Computed values

vdW-DF-cx run on GaAl5As5Sb (P3m1), neutral V_As center (site 2 of 5), calculated in a cell of 48 atoms finished: calculated gap between filled and empty levels = 0.000 eV
r2SCAN run on coloradoite (mercury telluride), I_Te center, 6.25% I-doped finished: calculated gap between filled and empty levels = 0.000 eV
DD-r²SCANH run on Ruddlesden–Popper Sr3Ti2O7, Cd_Ti center, on 1 of 8 sublattice sites finished: calculated gap between filled and empty levels = 0.000 eV
HSE06 run on ordered InAs0.25Sb0.75 (I-42m), neutral In_Sb center (site 2 of 2), calculated in a cell of 32 atoms finished: calculated gap between filled and empty levels = 0.000 eV